Computed values

trigonal AlCrTiC [P3m1, No. 156], -3% uniaxial strain along [0001] by DFT (PBEsol) => mean transverse strain 0.777 %
YScIn2Al2N6 [P3m1], +0.5% uniaxial strain along [0001] by DFT (PBEsol) => mean transverse strain -0.098 %